Simulation summary

Ca1 Mn2 Sn2 [I4/mmm], at the lattice parameters of BaMn2Sn2 / PBEsol (remark: without LO-TO splitting) / highest Γ-point phonon frequency: 199 1/cm
CuSiO3 [Pmma], +1.5% uniaxial strain along [010] / r²SCAN+D3(BJ) (remark: not the ground state; without LO-TO splitting) / highest Γ-point phonon frequency: 1093 1/cm
As1 Co1 O4 [C2/m], external pressure of 4 GPa / HSE06+D3(BJ) (remark: without LO-TO splitting) / highest Γ-point phonon frequency: 746 1/cm
C1 F5 N1 S2 [P-1], external pressure of 2 GPa / r²SCAN+D3(BJ) (remark: without LO-TO splitting) / highest Γ-point phonon frequency: 1981 1/cm
Ge1 Pb2 Sn1 [Pmm2] / PBEsol (remark: without LO-TO splitting) / highest Γ-point phonon frequency: 191 1/cm
As1 B1 Ga3 P3 [Amm2] / PBEsol (remark: without LO-TO splitting) / highest Γ-point phonon frequency: 620 1/cm
Ba1 Cu2 Mg2 [I4/mmm], +1.5% [001] uniaxial strain / SG4 (remark: without LO-TO splitting) / highest Γ-point phonon frequency: 254 1/cm
In1 S1 Sb1 Se2 [P3m1] / LDA (remark: without LO-TO splitting) / highest Γ-point phonon frequency: 226 1/cm